First-principles data

Formula, Symmetry, Case, Functional, Result
cubic strontium titanate, Pm-3m, "Pt substitutional on Ti, substituted fraction x = 1/8", r2SCAN, ΔE_sub 8.7 eV
tetragonal Ba1 Pd2 Sb2, P4/nmm, -, HSE12s, density of states N(E) averaged over approximately EF ± 0.2 eV 0.435 states/eV per atom